Calculated properties

cubic KTaO3, lithium dopant on a tantalum site, on 1 of 8 sublattice sites by r2SCAN => lattice parameter along the a axis 4.007 angstrom, average distance from the impurity site to the 6 nearest atoms 2.085 angstrom, ΔV/V (per-atom volumes) 1.236 %
Pd4Bi3 in I4/mmm by PBEsol => lattice parameter along the a axis 3.519 angstrom, c lattice constant 22.11 angstrom, mass density 12.77 g/cm^3, ⟨dNN⟩ 2.921 angstrom, shortest interatomic distance 2.858 angstrom
InAs in P42/mnm by HSE06 => lattice parameter along the a axis 7.457 angstrom, c lattice constant 4.324 angstrom, mass density 5.241 g/cm^3, ⟨dNN⟩ 2.628 angstrom, mean In–neighbor distance (4 nearest neighbors) 2.650 angstrom [observed: InAs (F-43m): density 5.672 g/cm³ (single crystal, 293 K)]
Zr15C11NO3 in Cm by r2SCAN => lattice parameter along the a axis 5.747 angstrom, lattice parameter b 9.955 angstrom, c lattice constant 13.63 angstrom